First-principles data

| formula | symmetry | system | method | remark | result |
|---|---|---|---|---|---|
| clean Ir(111) surface | - | surface Ir atom (bonded to 9 Ir, and to C and Mo of the adsorbate; 0.2 Å above the adsorbate-free surface's top heavy atom) beside reacted Mo(CO)6 (split into C4MoO4 (on Ir) and 2 × CO (on Ir)), coverage = 0.98/nm2 | r²SCAN ΔSCF on r²SCAN+rVV10 geometries | its lab check passed, but had no case like this; other products may be lower | Ir 4f7/2 core-level binding energy relative to EF (calibrated against one experimental peak) 60.64 eV; ΔBE(Ir 4f7/2) vs. the substrate peak -0.17 eV; Ir 4f7/2 BE shift from the substrate line (initial-state part only) -0.36 eV; Ir 4f7/2 final-state shift vs. the substrate line 0.19 eV |
| β-Ga2O3 | C2/m | As on O's site, charge 0, spin 1/2, on the O site with 3 Ga at a mean 1.91 Å, about Cs symmetry, nucleus: O with 3 Ga at 1.84 to 1.96 Å, 3.2 Å from the atom with the most spin, mean of 2 alike | r²SCAN on HSE06 geometries | this charge is never the stable one | e²qQ/h for ¹⁷O 6.55 MHz; N↑ − N↓ in the atom's Voronoi cell 0.032 electrons |
| zinc-blende GaAs | F-43m | As on Ga's site, net spin 1 μB at charge +1 and 0 μB at charge 0 | DFT-r2SCAN | this level is far from its measurements; such values missed their lab check | E_rel (q = +1, from the q = 0 geometry) 0.11 eV; Huang–Rhys factor S for relaxation in charge state +1 from the geometry of charge state 0 5.5; effective vibrational energy ħΩ of the charge +1 state along the +1/0 configuration coordinate 18 meV; E_rel (q = 0, from the q = +1 geometry) 0.11 eV; Huang–Rhys factor S for relaxation in charge state 0 from the geometry of charge state +1 5.5; effective vibrational energy ħΩ of the charge 0 state along the +1/0 configuration coordinate 18 meV |
| a-Si3N4 slab terminated by NH2 (4.3 nm⁻²) and NH (4.3 nm⁻²) | - | reaction Mo(C6H6)2 → Mo(C6H6)* + C6H6 at a full inhibitor layer of acetic acid (bound by AcOH + NH2* → C2H3O2* + NH3; 4.3 per nm²), cell footprint 1.16 nm², gas pressure set to 10 Pa | transition-state theory on rev-vdW-DF2//r²SCAN+rVV10 | not checked against measurements; a structure isn't fully relaxed; from a constrained structure, not a true saddle; its edge-sharing tetrahedra may be unusually reactive; one patch of a glass that a learned potential made; the slab has a lower form; the true top may be higher; with estimated vibrations | log10 of the reactive sticking probability at 250 °C -13.8 |
| amorphous In-Ga-Zn-O (In:Ga:Zn = 5:1:6) | - | O atom (bonded to 2 In and 2 Zn; 3.11 Å from the defect) at interstitial H (charge +1; as a hydroxyl; nearest metals Zn at 2.4 Å, Zn at 2.6 Å, In at 2.7 Å, In at 2.9 Å and Zn at 3.0 Å) | DFT-r2SCAN | not checked against measurements; a learned potential made the glass; without the cell's charged background, about 0.2 eV higher per unit of positive charge; with the core hole its sign may differ | initial-state ΔBE(O 1s) vs. the O mean in the defect-free film -0.16 eV; defect-induced initial-state shift in the O 1s binding energy of the same atom 0.01 eV |
| HF + Ge(SiH3)(OSiH3)3 reaction yielding GeF(OSiH3)3 + SiH4 in water | - | un-ionized molecules at 1 M in pure water, without explicit solvation | DLPNO-CCSD(T)/CBS//B3LYP-D4 plus ωB97M-V/SMD solvation | checked against only a few measurements; the continuum hydrates HF too weakly | ΔG at 25 °C -31.2 kJ mol⁻¹ |
| AlN, layered hexagonal, buckling suppressed by constraint, cation-site dopants Mg (25%) and Zr (25%) | - | no applied stress, one SQS realization with cell contents Al24Mg12Zr12N48 | DFT (LDA) | not checked against measurements | unit-cell parameter a 3.469 Å; c 4.306 Å |
| lone O2 molecule on substrate-free graphene with a C6 ring vacancy whose 6 perimeter carbon sites are occupied by oxygen | - | in its physisorption well on the way out | HSE06-D3(BJ) on r²SCAN+rVV10 geometries | - | net spin moment 2 μB |